First-principles data

LDA gives orthorhombic HfNTi (Pmn2₁) (-1.6% uniaxial deformation along [010]) a near-Fermi-level density of states (DOS, window half-width ≈ 0.2 eV) of 0.482 states/eV per atom.

AM05 predicts that tetragonal Sc₂SiZn (P4/mmm) (at 4.5 GPa) has a near-Fermi-level density of states (DOS, window half-width ≈ 0.2 eV) of 0.631 states/eV per atom and a ⟨v_F⟩ of 2.947 10⁵ m/s.